Relaxed structures from a DFT study of Au on Sc's site in ScAl7N8 (Cm)

They can include metastable forms and reference structures, such as a clean host or a free molecule. Learned potentials proposed many of the starting structures, and made any amorphous part.

A periodic cell (Al28AuN32Sc3, charge +2, net moment 2 μB), relaxed in HSE06 with forces of up to 0.10 eV/Å left:
64
Lattice="-5.0116 6.3218 5.4805 5.0116 6.3218 -5.4805 -5.0257 6.3218 -5.484" pbc="T T T"
Al 0.058 11.066 -8.16
N -0.627 9.502 -7.428
Al -2.508 9.495 -7.335
Al -2.451 12.643 -7.306
N -0.527 12.643 -7.291
N -3.05 6.322 -5.471
Al 0.023 6.322 -5.463
N 2.021 6.321 -5.467
Au 4.962 6.322 -5.478
Al -4.947 9.525 -5.502
N -3.021 9.494 -5.474
Sc -0.027 9.485 -5.487
N 2.049 9.469 -5.477
N -2.964 12.643 -5.486
Al -4.947 15.761 -5.503
N -3.021 15.793 -5.474
N -0.617 7.8 -4.513
Al -2.488 7.944 -4.503
Al 2.513 7.923 -4.533
N -5.58 8.05 -4.47
N -5.601 10.956 -4.504
Al -2.468 11.093 -4.534
N -0.582 11.153 -4.478
Al -2.468 14.194 -4.534
N -5.601 14.331 -4.504
N -5.58 17.236 -4.47
N -3.069 4.724 -2.711
Al 0.02 4.775 -2.742
N 1.937 4.758 -2.738
Al -4.954 7.899 -2.68
N -3.069 7.918 -2.711
Al 0.02 7.868 -2.742
N 1.937 7.884 -2.738
Al -4.996 11.03 -2.742
Al 0.064 11.024 -2.744
N -3.083 11.054 -2.722
N -3.083 14.233 -2.722
Al -4.996 14.256 -2.742
N -0.618 12.643 -2.003
N -0.616 6.321 -1.927
Al -7.52 9.47 -1.854
N -5.639 9.462 -1.947
Al -7.471 12.643 -1.893
Al -2.558 12.643 -1.856
Al -2.437 3.151 -1.817
N -0.518 3.17 -1.83
Al -2.494 6.321 -1.832
Al -2.438 9.492 -1.816
N -0.519 9.472 -1.83
N -5.564 12.643 -1.82
Al -4.971 6.321 0.046
N -3.02 6.321 0.019
Sc -0.004 6.322 0.005
Sc -5.039 9.48 -0.006
N -2.963 9.496 0.003
Al -2.46 4.72 0.932
Al -2.46 7.923 0.932
Al -2.498 11.041 0.947
N -5.593 7.812 1.002
Al -7.5 11.021 0.977
N -5.629 11.165 0.968
Al -4.947 7.94 2.737
N -3.061 4.745 2.753
N -3.062 7.898 2.753

A periodic cell (Al28AuN32Sc3, charge +1, net moment 3 μB), relaxed in HSE06 with forces of up to 0.11 eV/Å left:
64
Lattice="-5.0116 6.3218 5.4805 5.0116 6.3218 -5.4805 -5.0257 6.3218 -5.484" pbc="T T T"
Al 0.039 11.062 -8.186
N -0.631 9.495 -7.428
Al -2.514 9.49 -7.331
Al -2.451 12.644 -7.302
N -0.529 12.643 -7.296
N -2.853 6.321 -5.482
Al 0.015 6.321 -5.458
N 1.953 6.322 -5.468
Al -4.97 9.501 -5.485
N -3.032 9.481 -5.47
Sc -0.021 9.49 -5.487
N 2.046 9.479 -5.482
N -2.971 12.643 -5.481
Al -4.97 15.785 -5.485
N -3.031 15.805 -5.469
N -0.583 7.817 -4.5
Al -2.456 7.922 -4.517
Al 2.5 7.904 -4.545
N -5.629 8.032 -4.475
N -5.606 10.958 -4.501
Al -2.475 11.084 -4.535
N -0.589 11.156 -4.482
Al -2.475 14.201 -4.535
N -5.606 14.328 -4.501
N -5.628 17.254 -4.475
N -3.077 4.73 -2.725
Al 0.029 4.768 -2.734
N 1.937 4.759 -2.726
Al -4.972 7.902 -2.706
N -3.077 7.913 -2.725
Al 0.028 7.875 -2.734
N 1.937 7.885 -2.725
Al -4.99 11.034 -2.742
N -3.083 11.046 -2.725
Al 0.046 11.045 -2.736
N -3.082 14.241 -2.725
Al -4.989 14.253 -2.742
N -0.654 12.644 -1.988
N -0.621 6.321 -1.927
Al -7.525 9.475 -1.85
N -5.643 9.469 -1.948
Al -7.437 12.642 -1.872
Al -2.441 3.159 -1.821
N -0.522 3.166 -1.825
Al -2.502 6.322 -1.838
Al -2.442 9.485 -1.822
N -0.522 9.477 -1.825
N -5.535 12.644 -1.834
Al -2.567 12.643 -1.834
Al -4.98 6.322 0.039
N -3.027 6.322 0.018
Sc -0.012 6.322 0.006
Sc -5.032 9.475 -0.008
N -2.964 9.486 -0.002
Au -9.98 12.643 -0.021
Al -2.465 4.72 0.939
Al -2.465 7.923 0.939
Al -2.511 11.061 0.935
N -5.6 7.809 0.998
Al -7.466 11.043 0.963
N -5.594 11.147 0.981
Al -4.964 7.92 2.744
N -3.07 4.752 2.759
N -3.069 7.889 2.76

A periodic cell (Al28AuN32Sc3, net moment 2 μB), relaxed in HSE06 with forces of up to 0.12 eV/Å left:
64
Lattice="-5.0116 6.3218 5.4805 5.0116 6.3218 -5.4805 -5.0257 6.3218 -5.484" pbc="T T T"
Al 0.038 11.074 -8.193
N -0.635 9.496 -7.429
Al -2.519 9.484 -7.327
Al -2.445 12.643 -7.296
N -0.529 12.646 -7.283
N -2.862 6.321 -5.467
Al 0.009 6.322 -5.452
N 1.951 6.325 -5.474
Al -4.982 9.469 -5.457
N -3.039 9.475 -5.467
Sc -0.005 9.463 -5.498
N 2.066 9.469 -5.478
Sc -5.03 12.647 -5.472
N -2.965 12.641 -5.474
Al -4.978 15.822 -5.479
N -3.038 15.809 -5.465
N -0.593 7.812 -4.488
Al -2.476 7.905 -4.513
Al 2.546 7.897 -4.531
N -5.606 10.965 -4.503
Al -2.467 11.072 -4.537
N -0.58 11.122 -4.525
Al -2.469 14.208 -4.536
N -5.603 14.336 -4.507
N -5.61 17.283 -4.457
N -5.606 8.026 -4.414
Al 0.036 11.057 -2.756
N -3.073 4.727 -2.709
Al 0.029 4.759 -2.726
N 1.938 4.76 -2.722
Al -4.972 7.908 -2.695
N -3.07 7.914 -2.705
Al 0.027 7.876 -2.729
N 1.935 7.882 -2.717
Al -4.999 11.035 -2.739
N -3.096 11.036 -2.73
N -3.092 14.243 -2.728
Al -4.998 14.254 -2.744
N -0.675 12.615 -2.097
N -0.618 6.317 -1.919
N -5.643 9.482 -1.921
Al -2.535 12.636 -1.855
Al -2.434 3.15 -1.82
N -0.518 3.151 -1.823
Al -2.5 6.32 -1.83
Al -7.525 9.478 -1.842
Al -2.434 9.489 -1.821
N -0.52 9.479 -1.83
Al -7.465 12.64 -1.847
N -5.547 12.647 -1.833
Al -4.985 6.317 0.04
N -3.026 6.322 0.024
Sc -5.014 9.495 0
N -2.945 9.496 0.004
Al -2.462 4.717 0.942
Al -2.461 7.925 0.943
Al -2.477 11.076 0.938
N -5.595 7.828 0.966
Al -7.487 11.059 0.965
N -5.604 11.152 0.994
Al -4.981 7.883 2.731
N -3.069 4.747 2.753
N -3.074 7.889 2.754
Au -5.016 6.377 5.356

A periodic cell (Al28AuN32Sc3, charge -1, net moment 1 μB), relaxed in HSE06 with forces of up to 0.14 eV/Å left:
64
Lattice="-5.0116 6.3218 5.4805 5.0116 6.3218 -5.4805 -5.0257 6.3218 -5.484" pbc="T T T"
Al 0.012 11.059 -8.26
N -0.642 9.489 -7.429
Al -2.521 9.486 -7.335
Al -2.441 12.643 -7.315
N -0.527 12.643 -7.31
Al -2.521 15.8 -7.335
N 1.887 6.321 -5.47
Al -4.996 9.455 -5.471
N -3.034 9.487 -5.472
Sc -0.013 9.496 -5.497
N 2.043 9.485 -5.494
N -2.965 12.644 -5.488
Al -4.997 15.832 -5.468
N -3.034 15.8 -5.473
N -2.679 6.322 -5.433
Al -0.053 6.321 -5.447
Al 2.546 7.886 -4.573
Al -2.448 7.91 -4.524
N -0.559 7.853 -4.484
N -5.639 8.035 -4.502
N -5.614 10.976 -4.522
Al -2.476 11.081 -4.538
N -0.59 11.153 -4.496
Al -2.476 14.207 -4.538
N -5.614 14.308 -4.522
N -5.64 17.251 -4.501
Al -4.998 7.904 -2.779
Al -5.007 11.03 -2.761
Al -5.008 14.257 -2.76
N -3.085 4.726 -2.728
Al 0.038 4.755 -2.736
N 1.94 4.76 -2.728
N -3.085 7.917 -2.729
Al 0.038 7.888 -2.735
N 1.941 7.883 -2.728
N -3.11 11.033 -2.738
Al 0.004 11.088 -2.71
N -3.111 14.254 -2.738
N -5.653 9.474 -1.951
N -0.767 12.644 -2.02
Al -2.516 6.322 -1.856
N -0.629 6.322 -1.944
N -5.529 12.643 -1.862
Al -2.45 3.161 -1.83
N -0.532 3.167 -1.832
Al -2.449 9.482 -1.83
N -0.531 9.476 -1.831
Al -7.441 12.644 -1.829
Al -2.599 12.643 -1.825
Au -9.789 12.646 -0.198
Al -4.993 6.322 0.025
N -3.039 6.321 0.006
Sc -0.01 6.321 -0.011
Sc -5.024 9.47 -0.017
N -2.97 9.479 -0.015
Al -2.471 4.721 0.934
Al -2.471 7.922 0.933
Al -2.465 11.078 0.908
N -5.602 7.812 0.984
Al -7.461 11.055 0.957
N -5.572 11.112 0.996
N -3.084 4.761 2.754
Al -5.007 7.877 2.77
N -3.084 7.882 2.753

A periodic cell (Al28AuN32Sc3, charge -2), relaxed in HSE06 with forces of up to 0.13 eV/Å left:
64
Lattice="-5.0116 6.3218 5.4805 5.0116 6.3218 -5.4805 -5.0257 6.3218 -5.484" pbc="T T T"
Al 0.001 11.065 -8.254
N -0.64 9.483 -7.413
Al -2.52 9.485 -7.337
Al -2.441 12.643 -7.307
N -0.532 12.643 -7.284
Al -2.523 15.8 -7.336
N -2.602 6.32 -5.463
Al -0.095 6.322 -5.46
N 1.868 6.321 -5.474
Al -5.005 9.414 -5.46
N -3.037 9.49 -5.474
Sc -0.003 9.484 -5.492
N 2.048 9.477 -5.505
N -2.953 12.642 -5.476
N -3.039 15.796 -5.473
Al -5.006 15.872 -5.461
Al 2.555 7.877 -4.564
Al -2.465 7.899 -4.536
N -0.567 7.854 -4.471
N -5.663 8.041 -4.454
N -5.603 10.974 -4.535
Al -2.464 11.074 -4.527
N -0.579 11.136 -4.509
Al -2.464 14.211 -4.529
N -5.603 14.313 -4.535
N -5.66 17.249 -4.457
Al -5.011 7.901 -2.772
Al -5.016 11.028 -2.764
Al -5.015 14.257 -2.764
N -3.089 4.73 -2.728
Al 0.03 4.754 -2.728
N 1.928 4.765 -2.715
N -3.09 7.912 -2.728
Al 0.03 7.889 -2.728
N 1.927 7.876 -2.715
N -3.12 11.028 -2.737
Al 0.015 11.104 -2.701
N -3.118 14.26 -2.738
N -0.77 12.642 -2.102
Al -2.524 6.321 -1.851
N -0.638 6.322 -1.934
N -5.655 9.481 -1.93
N -5.536 12.643 -1.89
Al -2.446 3.16 -1.838
N -0.532 3.165 -1.831
Al -2.448 9.483 -1.838
N -0.535 9.478 -1.832
Al -7.475 12.643 -1.833
Al -2.573 12.644 -1.828
Au -9.773 12.653 -0.225
Al -4.988 6.321 0.04
N -3.028 6.321 0.013
Sc 0.004 6.322 -0.01
Sc -5.015 9.48 -0.011
N -2.964 9.488 -0.024
Al -2.459 4.707 0.925
Al -2.458 7.936 0.925
Al -7.477 11.064 0.944
Al -2.454 11.088 0.917
N -5.591 7.828 0.972
N -5.578 11.111 1.008
N -3.074 4.746 2.728
N -3.073 7.897 2.727
Al -4.996 7.859 2.78

A periodic cell (Al28AuN32Sc3, charge +4), relaxed in HSE06:
64
Lattice="-5.0116 6.3218 5.4805 5.0116 6.3218 -5.4805 -5.0257 6.3218 -5.484" pbc="T T T"
Al 0.072 11.09 -8.131
N -0.637 9.529 -7.455
Al -2.516 9.505 -7.345
Al -2.471 12.644 -7.298
N -0.537 12.644 -7.275
Al -2.516 15.783 -7.345
N -3.101 6.322 -5.477
Al -0.01 6.322 -5.473
N 1.983 6.322 -5.466
Au 4.909 6.322 -5.47
Al -4.924 9.545 -5.538
N -3.017 9.5 -5.477
Sc -0.065 9.504 -5.49
N 2.016 9.467 -5.477
N -2.998 12.644 -5.483
Al -4.924 15.742 -5.538
N -3.017 15.789 -5.477
N -0.631 7.806 -4.521
Al 2.427 7.92 -4.534
N -5.604 7.989 -4.512
Al -2.491 7.967 -4.493
N -5.613 10.914 -4.504
Al -2.491 11.108 -4.524
Al -2.492 14.18 -4.524
N -5.613 14.374 -4.504
N -5.604 17.298 -4.513
N -0.6 11.176 -4.439
N -3.075 4.726 -2.714
Al 0.005 4.785 -2.743
N 1.922 4.764 -2.736
Al -4.939 7.877 -2.65
N -3.075 7.918 -2.714
Al 0.005 7.86 -2.743
N 1.922 7.881 -2.737
Al -5.003 11.021 -2.743
Al 0.081 10.984 -2.738
N -3.094 11.055 -2.714
N -3.094 14.233 -2.715
Al -5.003 14.267 -2.743
N -5.649 9.437 -1.974
N -0.621 6.322 -1.919
Al -7.474 12.644 -1.925
N -0.619 12.644 -1.901
Al -2.452 3.15 -1.811
N -0.53 3.175 -1.827
Al -2.494 6.322 -1.83
Al -2.453 9.494 -1.811
N -0.53 9.469 -1.828
N -5.577 12.644 -1.835
Al -2.634 12.644 -1.845
N -3.017 6.322 0.024
Sc -0.036 6.323 0.014
Sc -5.076 9.462 -0.009
N -2.996 9.5 0.004
Al -4.962 6.323 0.066
Al -2.476 4.709 0.93
Al -2.477 7.935 0.93
Al -2.584 11.046 0.947
N -5.612 7.791 1.041
Al -7.503 11 0.988
N -5.643 11.16 0.959
Al -4.931 7.983 2.742
N -3.067 4.74 2.755
N -3.067 7.904 2.755

A periodic cell (Al28AuN32Sc3, charge +4), relaxed in DD-RSH-CAM:
64
Lattice="-5.0116 6.3218 5.4805 5.0116 6.3218 -5.4805 -5.0257 6.3218 -5.484" pbc="T T T"
Al 0.07 11.087 -8.129
N -0.642 9.528 -7.454
Al -2.518 9.508 -7.349
Al -2.476 12.644 -7.295
N -0.541 12.644 -7.281
Al -2.518 15.78 -7.348
N -3.078 6.322 -5.473
Al -0.012 6.322 -5.467
N 1.989 6.322 -5.466
Au 4.928 6.322 -5.476
N -3.016 9.497 -5.478
Sc -0.067 9.503 -5.488
N 2.013 9.467 -5.478
Al -4.922 9.552 -5.537
N -2.995 12.644 -5.478
Al -4.922 15.737 -5.537
N -3.016 15.791 -5.478
N -0.63 7.807 -4.518
Al 2.43 7.921 -4.536
N -5.604 7.999 -4.508
Al -2.487 7.97 -4.487
N -5.616 10.917 -4.505
Al -2.49 11.107 -4.524
Al -2.49 14.181 -4.524
N -5.616 14.371 -4.505
N -5.604 17.289 -4.507
N -0.603 11.178 -4.442
N -3.079 4.73 -2.712
Al 0.003 4.785 -2.74
N 1.918 4.765 -2.74
N -3.079 7.915 -2.712
Al 0.003 7.859 -2.74
N 1.918 7.88 -2.74
Al -5.004 11.017 -2.747
Al 0.083 10.981 -2.744
N -3.096 11.054 -2.715
N -3.096 14.234 -2.715
Al -5.004 14.271 -2.747
Al -4.941 7.879 -2.649
N -5.653 9.439 -1.974
N -0.623 6.322 -1.919
Al -7.468 12.644 -1.929
N -0.621 12.644 -1.921
Al -2.453 3.151 -1.811
N -0.532 3.172 -1.826
Al -2.493 6.322 -1.825
Al -2.453 9.493 -1.811
N -0.531 9.473 -1.826
N -5.573 12.644 -1.831
Al -2.638 12.644 -1.845
N -3.02 6.322 0.029
Sc -0.034 6.322 0.014
Sc -5.078 9.463 -0.007
N -2.999 9.499 0.002
Al -4.966 6.322 0.064
Al -2.475 4.706 0.93
Al -2.475 7.938 0.93
Al -2.582 11.046 0.944
N -5.614 7.788 1.039
Al -7.499 10.997 0.993
N -5.641 11.16 0.962
Al -4.929 7.985 2.737
N -3.067 4.741 2.756
N -3.067 7.903 2.756

A periodic cell (Al28AuN32Sc3, charge +3, net moment 1 μB), relaxed in DD-RSH-CAM:
64
Lattice="-5.0116 6.3218 5.4805 5.0116 6.3218 -5.4805 -5.0257 6.3218 -5.484" pbc="T T T"
Al 0.088 11.086 -8.13
N -0.617 9.52 -7.449
Al -2.495 9.499 -7.341
Al -2.442 12.643 -7.295
N -0.514 12.642 -7.271
N -3.049 6.321 -5.466
Al 0.012 6.32 -5.467
N 2.015 6.321 -5.477
Al -4.917 9.521 -5.521
N -3.008 9.486 -5.475
Sc -0.025 9.483 -5.497
N 2.057 9.453 -5.472
Sc -5.029 12.643 -5.466
N -2.964 12.642 -5.479
Al -4.916 15.764 -5.522
N -3.007 15.799 -5.475
N -0.61 7.8 -4.51
Al 2.479 7.906 -4.527
N -5.568 7.969 -4.464
Al -2.473 7.953 -4.487
N -5.591 10.918 -4.509
Al -2.458 11.095 -4.533
N -0.571 11.15 -4.476
Al -2.458 14.19 -4.533
N -5.591 14.368 -4.509
N -5.57 17.317 -4.467
Al 0.089 11.005 -2.761
N -3.052 4.725 -2.701
Al 0.028 4.779 -2.737
N 1.942 4.762 -2.733
N -3.052 7.916 -2.701
Al 0.028 7.861 -2.737
N 1.942 7.879 -2.733
Al -4.985 11.015 -2.749
N -3.078 11.048 -2.724
N -3.077 14.236 -2.724
Al -4.984 14.271 -2.75
Al -4.923 7.877 -2.649
N -5.627 9.444 -1.968
N -0.632 12.641 -2.032
N -0.599 6.32 -1.915
Al -7.505 9.464 -1.86
Al -7.461 12.642 -1.917
Al -2.586 12.642 -1.867
Al -2.424 3.144 -1.81
N -0.506 3.16 -1.828
Al -2.471 6.321 -1.822
Al -2.422 9.497 -1.811
N -0.504 9.479 -1.829
N -5.559 12.643 -1.834
N -2.998 6.321 0.029
Sc -5.036 9.48 -0.015
N -2.954 9.51 0.007
Au -0.063 12.645 -0.026
Al -4.953 6.321 0.062
Al -2.448 4.705 0.928
Al -2.448 7.937 0.927
N -5.583 7.813 1.005
Al -7.485 11.01 0.994
Al -2.534 11.057 0.953
N -5.623 11.163 0.97
N -3.047 4.738 2.749
N -3.048 7.902 2.749
Al -4.923 7.957 2.719

A periodic cell (Al28AuN32Sc3, charge +2, net moment 2 μB), relaxed in DD-RSH-CAM with forces of up to 0.11 eV/Å left:
64
Lattice="-5.0116 6.3218 5.4805 5.0116 6.3218 -5.4805 -5.0257 6.3218 -5.484" pbc="T T T"
Al 0.059 11.066 -8.156
N -0.627 9.503 -7.428
Al -2.507 9.495 -7.336
Al -2.448 12.643 -7.306
N -0.526 12.643 -7.289
N -3.037 6.322 -5.472
Al 0.015 6.322 -5.462
N 2.019 6.321 -5.467
Au 4.976 6.322 -5.478
Al -4.946 9.527 -5.502
N -3.021 9.495 -5.473
Sc -0.026 9.483 -5.487
N 2.049 9.467 -5.477
Sc -5.028 12.643 -5.479
N -2.961 12.643 -5.486
Al -4.946 15.76 -5.503
N -3.021 15.792 -5.473
N -0.619 7.801 -4.511
Al -2.488 7.947 -4.5
Al 2.511 7.922 -4.532
N -5.587 8.069 -4.457
N -5.601 10.956 -4.506
Al -2.465 11.095 -4.533
N -0.582 11.152 -4.478
Al -2.465 14.192 -4.533
N -5.601 14.331 -4.506
N -5.587 17.217 -4.457
N -3.069 4.724 -2.71
Al 0.018 4.778 -2.741
N 1.934 4.758 -2.737
Al -4.952 7.899 -2.675
N -3.069 7.919 -2.71
Al 0.019 7.865 -2.741
N 1.934 7.884 -2.737
Al -4.998 11.026 -2.745
Al 0.066 11.021 -2.747
N -3.086 11.054 -2.722
N -3.086 14.233 -2.722
Al -4.998 14.26 -2.745
N -0.627 12.643 -2.031
N -0.617 6.321 -1.926
Al -7.519 9.469 -1.855
N -5.639 9.461 -1.947
Al -7.471 12.643 -1.899
Al -2.565 12.643 -1.856
Al -2.436 3.149 -1.815
N -0.518 3.17 -1.83
Al -2.494 6.321 -1.832
Al -2.436 9.494 -1.815
N -0.519 9.472 -1.83
N -5.565 12.643 -1.824
N -3.019 6.321 0.02
Sc -5.038 9.482 -0.007
N -2.963 9.497 0.004
Al -4.971 6.322 0.051
Al -2.457 4.717 0.931
Al -2.457 7.926 0.931
Al -2.5 11.042 0.948
N -5.593 7.813 1.002
Al -7.499 11.018 0.98
N -5.631 11.164 0.97
Al -4.945 7.943 2.733
N -3.062 4.743 2.751
N -3.062 7.9 2.751

A periodic cell (Al28AuN32Sc3, charge +1, net moment 3 μB), relaxed in DD-RSH-CAM:
64
Lattice="-5.0116 6.3218 5.4805 5.0116 6.3218 -5.4805 -5.0257 6.3218 -5.484" pbc="T T T"
Al 0.041 11.064 -8.184
N -0.632 9.499 -7.427
Al -2.513 9.491 -7.333
Al -2.449 12.643 -7.303
N -0.528 12.643 -7.289
Al -2.513 15.796 -7.334
N -2.842 6.321 -5.482
Al 0.004 6.322 -5.459
N 1.944 6.321 -5.467
Al -4.966 9.498 -5.486
N -3.028 9.486 -5.469
Sc -0.02 9.491 -5.488
N 2.047 9.475 -5.482
N -2.965 12.644 -5.48
Al -4.966 15.788 -5.486
N -3.028 15.8 -5.469
N -0.586 7.818 -4.499
Al -2.458 7.922 -4.517
Al 2.5 7.901 -4.544
N -5.635 8.049 -4.463
N -5.603 10.957 -4.507
Al -2.469 11.088 -4.531
N -0.585 11.155 -4.478
Al -2.469 14.199 -4.531
N -5.603 14.33 -4.507
N -5.635 17.238 -4.463
N -3.076 4.728 -2.724
Al 0.026 4.77 -2.735
N 1.933 4.759 -2.726
Al -4.97 7.9 -2.704
N -3.076 7.915 -2.724
Al 0.026 7.873 -2.735
N 1.933 7.883 -2.726
Al -4.993 11.028 -2.747
N -3.087 11.047 -2.723
Al 0.05 11.045 -2.733
N -3.088 14.239 -2.724
Al -4.994 14.258 -2.746
N -0.664 12.643 -2.007
N -0.623 6.321 -1.928
N -5.643 9.466 -1.947
Al -7.442 12.644 -1.874
Al -2.44 3.156 -1.821
N -0.523 3.166 -1.825
Al -2.503 6.322 -1.84
Al -2.44 9.487 -1.821
N -0.523 9.477 -1.825
N -5.539 12.643 -1.841
Al -2.573 12.643 -1.832
Al -4.977 6.321 0.048
N -3.023 6.322 0.019
Sc -0.007 6.322 0.004
Sc -5.031 9.474 -0.008
N -2.965 9.49 -0.002
Au -9.981 12.643 -0.019
Al -2.46 4.716 0.935
Al -2.46 7.927 0.935
Al -2.511 11.063 0.936
N -5.597 7.81 1.002
Al -7.469 11.042 0.964
N -5.598 11.146 0.981
Al -4.962 7.92 2.747
N -3.067 4.751 2.754
N -3.068 7.892 2.754

A periodic cell (Al28AuN32Sc3, net moment 2 μB), relaxed in DD-RSH-CAM with forces of up to 0.14 eV/Å left:
64
Lattice="-5.0116 6.3218 5.4805 5.0116 6.3218 -5.4805 -5.0257 6.3218 -5.484" pbc="T T T"
Al 0.039 11.072 -8.189
N -0.636 9.495 -7.428
Al -2.519 9.484 -7.328
Al -2.443 12.644 -7.296
N -0.529 12.646 -7.284
N -2.847 6.321 -5.462
N 1.954 6.326 -5.476
Al -4.982 9.476 -5.457
N -3.038 9.476 -5.466
Sc -0.003 9.463 -5.497
N 2.068 9.47 -5.478
Sc -5.03 12.647 -5.473
N -2.964 12.641 -5.475
Al -4.977 15.813 -5.481
N -3.037 15.809 -5.465
Al 0.013 6.322 -5.449
N -0.592 7.811 -4.488
Al -2.472 7.907 -4.51
Al 2.547 7.897 -4.532
N -5.609 10.967 -4.501
Al -2.466 11.075 -4.536
N -0.581 11.122 -4.527
Al -2.467 14.207 -4.535
N -5.606 14.334 -4.505
N -5.608 8.038 -4.411
N -5.614 17.263 -4.449
Al 0.031 11.063 -2.758
N -3.073 4.726 -2.707
Al 0.029 4.761 -2.728
N 1.939 4.759 -2.723
Al -4.971 7.909 -2.697
N -3.07 7.915 -2.703
Al 0.028 7.874 -2.73
N 1.936 7.882 -2.718
Al -5.002 11.034 -2.739
N -3.1 11.036 -2.731
N -3.096 14.243 -2.729
Al -5 14.254 -2.743
N -0.681 12.617 -2.106
N -0.618 6.316 -1.921
N -5.644 9.481 -1.924
Al -2.533 12.636 -1.859
Al -2.431 3.148 -1.82
N -0.517 3.15 -1.824
Al -2.499 6.321 -1.831
Al -7.525 9.478 -1.844
Al -2.432 9.491 -1.822
N -0.519 9.479 -1.832
Al -7.467 12.641 -1.848
N -5.552 12.646 -1.829
Al -4.987 6.317 0.041
N -3.026 6.322 0.023
Sc -5.012 9.496 -0.002
N -2.942 9.496 0.004
Al -2.462 4.717 0.944
Al -2.462 7.925 0.944
Al -2.479 11.076 0.937
N -5.596 7.83 0.961
Al -7.483 11.056 0.969
N -5.603 11.153 0.994
Al -4.986 7.879 2.726
N -3.073 4.746 2.754
N -3.078 7.89 2.754
Au -5.018 6.38 5.361

A periodic cell (Al28AuN32Sc3, charge -1, net moment 1 μB), relaxed in DD-RSH-CAM:
64
Lattice="-5.0116 6.3218 5.4805 5.0116 6.3218 -5.4805 -5.0257 6.3218 -5.484" pbc="T T T"
Al 0.007 11.045 -8.252
N -0.638 9.474 -7.409
Al -2.516 9.485 -7.338
Al -2.445 12.64 -7.311
N -0.533 12.636 -7.302
Al -2.53 15.803 -7.333
N -2.688 6.332 -5.455
Al -0.046 6.321 -5.453
N 1.893 6.315 -5.474
Al -4.984 9.454 -5.489
N -3.032 9.487 -5.472
Sc -0.005 9.493 -5.491
N 2.054 9.476 -5.49
N -2.962 12.645 -5.483
N -3.038 15.806 -5.472
Al -5.01 15.839 -5.45
Al 2.52 7.875 -4.569
N -0.555 7.847 -4.48
Al -2.44 7.902 -4.533
N -5.646 8.035 -4.488
N -5.61 10.957 -4.524
Al -2.469 11.081 -4.538
N -0.588 11.154 -4.501
Al -2.469 14.213 -4.538
N -5.61 14.3 -4.521
N -5.654 17.231 -4.459
Al -4.989 7.888 -2.753
Al -5.003 11.024 -2.763
Al -5.006 14.252 -2.758
N -3.086 4.725 -2.726
Al 0.032 4.76 -2.741
N 1.93 4.76 -2.72
N -3.083 7.911 -2.734
Al 0.033 7.889 -2.729
N 1.937 7.882 -2.726
N -3.108 11.032 -2.74
Al 0.001 11.096 -2.722
N -3.109 14.255 -2.739
N -0.754 12.662 -2.061
N -5.659 9.465 -1.964
Al -2.517 6.316 -1.854
N -0.631 6.324 -1.939
N -5.533 12.635 -1.868
Al -2.447 3.161 -1.834
N -0.533 3.167 -1.838
Al -2.447 9.481 -1.833
N -0.533 9.484 -1.829
Al -2.575 12.644 -1.834
Al -7.445 12.655 -1.832
Au -9.842 12.698 -0.166
Al -4.991 6.326 0.029
N -3.034 6.317 0.009
Sc -0.005 6.314 -0.01
Sc -5.024 9.484 -0.025
N -2.969 9.478 -0.021
Al -2.466 4.716 0.936
Al -2.464 7.925 0.929
Al -2.45 11.068 0.92
N -5.595 7.827 0.966
Al -7.472 11.074 0.952
N -5.584 11.124 0.994
N -3.077 7.891 2.739
N -3.087 4.763 2.753
Al -4.998 7.877 2.755

A periodic cell (Al28AuN32Sc3, charge -2), relaxed in DD-RSH-CAM with forces of up to 0.12 eV/Å left:
64
Lattice="-5.0116 6.3218 5.4805 5.0116 6.3218 -5.4805 -5.0257 6.3218 -5.484" pbc="T T T"
Al 0.001 11.056 -8.253
N -0.643 9.476 -7.411
Al -2.522 9.484 -7.333
Al -2.442 12.643 -7.306
N -0.534 12.643 -7.293
Al -2.521 15.803 -7.332
N -2.601 6.321 -5.473
Al -0.093 6.321 -5.456
N 1.872 6.322 -5.475
Al -5.009 9.422 -5.456
N -3.039 9.484 -5.47
Sc -0.002 9.481 -5.493
N 2.05 9.482 -5.501
N -2.957 12.643 -5.477
N -3.039 15.802 -5.47
Al -5.009 15.864 -5.456
Al 2.557 7.88 -4.562
Al -2.462 7.89 -4.537
N -0.567 7.852 -4.469
N -5.605 10.978 -4.529
Al -2.464 11.074 -4.535
N -0.582 11.137 -4.514
Al -2.464 14.212 -4.535
N -5.605 14.309 -4.53
N -5.669 8.062 -4.444
N -5.668 17.227 -4.446
Al -5.01 7.908 -2.771
Al -5.008 11.031 -2.763
Al -5.008 14.256 -2.764
N -3.088 4.729 -2.728
Al 0.03 4.754 -2.728
N 1.928 4.763 -2.713
N -3.088 7.914 -2.728
Al 0.03 7.889 -2.728
N 1.927 7.879 -2.712
N -3.112 11.028 -2.741
Al 0.013 11.104 -2.711
N -3.112 14.258 -2.741
N -0.765 12.643 -2.12
Al -2.522 6.321 -1.856
N -0.636 6.322 -1.936
N -5.654 9.489 -1.93
N -5.532 12.643 -1.889
Al -2.447 3.16 -1.835
N -0.535 3.162 -1.831
Al -2.446 9.483 -1.835
N -0.535 9.48 -1.831
Al -7.465 12.643 -1.834
Al -2.564 12.643 -1.83
Au -9.794 12.65 -0.208
Al -4.996 6.321 0.033
N -3.036 6.321 0.006
Sc 0.001 6.321 -0.01
Sc -5.013 9.484 -0.011
N -2.961 9.482 -0.021
Al -2.458 4.713 0.927
Al -2.458 7.929 0.927
Al -7.474 11.073 0.944
Al -2.454 11.085 0.917
N -5.593 7.828 0.966
N -5.579 11.112 1.011
N -3.074 4.746 2.73
N -3.074 7.896 2.73
Al -4.999 7.86 2.77
